Calculated properties

gaseous 1-C4F8, name: octafluoro-1-butene by binary-encounter-Bethe (BEB) theory on Hartree-Fock orbitals with an ωB97M-V threshold (remark: not checked against measurements) -> total EI cross section (12 eV) 0.0974 Å², total EI cross section (15 eV) 0.343 Å², total EI cross section (20 eV) 0.944 Å², total EI cross section (30 eV) 4.26 Å², total EI cross section (50 eV) 8.89 Å², total EI cross section (70 eV) 11.1 Å²
gaseous SnF4(NMe3), name: tetrafluoro(trimethylamine)tin by binary-encounter-Bethe (BEB) theory on Hartree-Fock orbitals with an ωB97M-V threshold (remark: not checked against measurements) -> total EI cross section (12 eV) 0.0421 Å², total EI cross section (15 eV) 0.277 Å², total EI cross section (20 eV) 2.36 Å², total EI cross section (30 eV) 7.47 Å², total EI cross section (50 eV) 12.8 Å², total EI cross section (70 eV) 14.8 Å²
gaseous GeCl3(OH), name: trichloro(hydroxy)germane by binary-encounter-Bethe (BEB) theory on Hartree-Fock orbitals with an ωB97M-V threshold (remark: not checked against measurements) -> total EI cross section (12 eV) 0.00411 Å², total EI cross section (15 eV) 0.912 Å², total EI cross section (20 eV) 3.88 Å², total EI cross section (30 eV) 8.19 Å², total EI cross section (50 eV) 11.9 Å², total EI cross section (70 eV) 12.8 Å²
gaseous GeO(OH)2, name: dihydroxooxogermanium by binary-encounter-Bethe (BEB) theory on Hartree-Fock orbitals with an ωB97M-V threshold (remark: not checked against measurements) -> total EI cross section (12 eV) 0.223 Å², total EI cross section (15 eV) 0.768 Å², total EI cross section (20 eV) 2.14 Å², total EI cross section (30 eV) 4.54 Å², total EI cross section (50 eV) 6.84 Å², total EI cross section (70 eV) 7.61 Å²
gaseous ICl3, name: iodine trichloride by binary-encounter-Bethe (BEB) theory on Hartree-Fock orbitals with an ωB97M-V threshold (remark: not checked against measurements) -> total EI cross section (12 eV) 0.306 Å², total EI cross section (15 eV) 1.91 Å², total EI cross section (20 eV) 5.31 Å², total EI cross section (30 eV) 9.75 Å², total EI cross section (50 eV) 13.2 Å², total EI cross section (70 eV) 13.7 Å²
gaseous Al(CH2tBu)Cl2, name: dichloro(neopentyl)aluminium by binary-encounter-Bethe (BEB) theory on Hartree-Fock orbitals with an ωB97M-V threshold (remark: not checked against measurements) -> total EI cross section (12 eV) 0.250 Å², total EI cross section (15 eV) 2.03 Å², total EI cross section (20 eV) 7.03 Å², total EI cross section (30 eV) 14.2 Å², total EI cross section (50 eV) 20.2 Å², total EI cross section (70 eV) 21.4 Å²
gaseous AlBr3(SMe2), name: tribromo(dimethyl sulfide)aluminium by binary-encounter-Bethe (BEB) theory on Hartree-Fock orbitals with an ωB97M-V threshold (remark: not checked against measurements) -> total EI cross section (12 eV) 0.881 Å², total EI cross section (15 eV) 4.18 Å², total EI cross section (20 eV) 9.84 Å², total EI cross section (30 eV) 17.1 Å², total EI cross section (50 eV) 22.4 Å², total EI cross section (70 eV) 22.9 Å²
gaseous WF5(NHMe), name: pentafluoro(methylamido)tungsten by binary-encounter-Bethe (BEB) theory on Hartree-Fock orbitals with an ωB97M-V threshold (remark: not checked against measurements; Hartree-Fock's electronic state may differ from DFT's) -> total EI cross section (12 eV) 0.113 Å², total EI cross section (15 eV) 0.382 Å², total EI cross section (20 eV) 1.47 Å², total EI cross section (30 eV) 5.25 Å², total EI cross section (50 eV) 9.50 Å², total EI cross section (70 eV) 11.3 Å²
gaseous MnO(OH)2, name: dihydroxooxomanganese by binary-encounter-Bethe (BEB) theory on Hartree-Fock orbitals with an ωB97M-V threshold (remark: not checked against measurements; its ionization threshold is unsure; Hartree-Fock's electronic state may differ from DFT's) -> total EI cross section (12 eV) 0.0569 Å², total EI cross section (15 eV) 0.372 Å², total EI cross section (20 eV) 1.57 Å², total EI cross section (30 eV) 3.82 Å², total EI cross section (50 eV) 6.13 Å², total EI cross section (70 eV) 7.03 Å²
gaseous InF2I, name: difluoroiodoindium by binary-encounter-Bethe (BEB) theory on Hartree-Fock orbitals with an ωB97M-V threshold (remark: not checked against measurements) -> total EI cross section (12 eV) 0.336 Å², total EI cross section (15 eV) 1.42 Å², total EI cross section (20 eV) 3.39 Å², total EI cross section (30 eV) 6.19 Å², total EI cross section (50 eV) 8.76 Å², total EI cross section (70 eV) 9.49 Å²
gaseous RhOF, name: fluorooxorhodium by binary-encounter-Bethe (BEB) theory on Hartree-Fock orbitals with an ωB97M-V threshold (remark: not checked against measurements; Hartree-Fock's electronic state may differ from DFT's) -> total EI cross section (12 eV) 0.0996 Å², total EI cross section (15 eV) 0.525 Å², total EI cross section (20 eV) 1.82 Å², total EI cross section (30 eV) 3.96 Å², total EI cross section (50 eV) 6.02 Å², total EI cross section (70 eV) 6.78 Å²
gaseous BCl3(NCMe), name: (acetonitrile)trichloroboron by binary-encounter-Bethe (BEB) theory on Hartree-Fock orbitals with an ωB97M-V threshold (remark: not checked against measurements) -> total EI cross section (12 eV) 0.432 Å², total EI cross section (15 eV) 2.46 Å², total EI cross section (20 eV) 6.20 Å², total EI cross section (30 eV) 11.6 Å², total EI cross section (50 eV) 16.2 Å², total EI cross section (70 eV) 17.1 Å²
gaseous GeF4(SMe2), name: (dimethyl sulfide)tetrafluorogermanium by binary-encounter-Bethe (BEB) theory on Hartree-Fock orbitals with an ωB97M-V threshold (remark: not checked against measurements) -> total EI cross section (12 eV) 0.180 Å², total EI cross section (15 eV) 0.651 Å², total EI cross section (20 eV) 2.58 Å², total EI cross section (30 eV) 7.17 Å², total EI cross section (50 eV) 11.9 Å², total EI cross section (70 eV) 13.5 Å²
gaseous SnH2Cl2, name: dichlorodihydridotin by binary-encounter-Bethe (BEB) theory on Hartree-Fock orbitals with an ωB97M-V threshold (remark: not checked against measurements) -> total EI cross section (12 eV) 0.0744 Å², total EI cross section (15 eV) 1.28 Å², total EI cross section (20 eV) 4.06 Å², total EI cross section (30 eV) 7.62 Å², total EI cross section (50 eV) 10.2 Å², total EI cross section (70 eV) 10.5 Å²
gaseous BH2Me, name: methylborane by binary-encounter-Bethe (BEB) theory on Hartree-Fock orbitals with an ωB97M-V threshold (remark: not checked against measurements) -> total EI cross section (12 eV) 0.0114 Å², total EI cross section (15 eV) 0.495 Å², total EI cross section (20 eV) 1.86 Å², total EI cross section (30 eV) 3.86 Å², total EI cross section (50 eV) 5.41 Å², total EI cross section (70 eV) 5.68 Å²
gaseous SiF2ClI, name: chlorodifluoroiodosilane by binary-encounter-Bethe (BEB) theory on Hartree-Fock orbitals with an ωB97M-V threshold (remark: not checked against measurements) -> total EI cross section (12 eV) 0.550 Å², total EI cross section (15 eV) 1.83 Å², total EI cross section (20 eV) 4.20 Å², total EI cross section (30 eV) 7.81 Å², total EI cross section (50 eV) 10.8 Å², total EI cross section (70 eV) 11.4 Å²
gaseous GeClBr3, name: tribromochlorogermane by binary-encounter-Bethe (BEB) theory on Hartree-Fock orbitals with an ωB97M-V threshold (remark: not checked against measurements) -> total EI cross section (12 eV) 0.168 Å², total EI cross section (15 eV) 2.38 Å², total EI cross section (20 eV) 6.85 Å², total EI cross section (30 eV) 12.3 Å², total EI cross section (50 eV) 16.3 Å², total EI cross section (70 eV) 16.7 Å²
gaseous IrH2F2, name: difluorodihydridoiridium by binary-encounter-Bethe (BEB) theory on Hartree-Fock orbitals with an ωB97M-V threshold (remark: not checked against measurements; Hartree-Fock's electronic state may differ from DFT's) -> total EI cross section (12 eV) 0.0582 Å², total EI cross section (15 eV) 0.285 Å², total EI cross section (20 eV) 1.53 Å², total EI cross section (30 eV) 4.02 Å², total EI cross section (50 eV) 6.37 Å², total EI cross section (70 eV) 7.22 Å²
gaseous TiH2Cl2, name: dichlorodihydridotitanium by binary-encounter-Bethe (BEB) theory on Hartree-Fock orbitals with an ωB97M-V threshold (remark: not checked against measurements; Hartree-Fock's electronic state may differ from DFT's) -> total EI cross section (12 eV) 0.0272 Å², total EI cross section (15 eV) 0.949 Å², total EI cross section (20 eV) 3.62 Å², total EI cross section (30 eV) 6.94 Å², total EI cross section (50 eV) 9.49 Å², total EI cross section (70 eV) 9.98 Å²
gaseous AlH2(CF3), name: dihydrido(trifluoromethyl)aluminium by binary-encounter-Bethe (BEB) theory on Hartree-Fock orbitals with an ωB97M-V threshold (remark: not checked against measurements) -> total EI cross section (12 eV) 0.136 Å², total EI cross section (15 eV) 0.801 Å², total EI cross section (20 eV) 2.05 Å², total EI cross section (30 eV) 4.51 Å², total EI cross section (50 eV) 6.85 Å², total EI cross section (70 eV) 7.65 Å²
gaseous COBr, name: bromooxocarbon by binary-encounter-Bethe (BEB) theory on Hartree-Fock orbitals with an ωB97M-V threshold (remark: not checked against measurements) -> total EI cross section (12 eV) 0.141 Å², total EI cross section (15 eV) 0.961 Å², total EI cross section (20 eV) 2.30 Å², total EI cross section (30 eV) 4.35 Å², total EI cross section (50 eV) 6.08 Å², total EI cross section (70 eV) 6.47 Å²
gaseous RuHF3, name: trifluorohydridoruthenium by binary-encounter-Bethe (BEB) theory on Hartree-Fock orbitals with an ωB97M-V threshold (remark: not checked against measurements; Hartree-Fock's electronic state may differ from DFT's; a ground state's spin is unsure) -> total EI cross section (12 eV) 0.117 Å², total EI cross section (15 eV) 0.451 Å², total EI cross section (20 eV) 1.35 Å², total EI cross section (30 eV) 3.72 Å², total EI cross section (50 eV) 6.16 Å², total EI cross section (70 eV) 7.16 Å²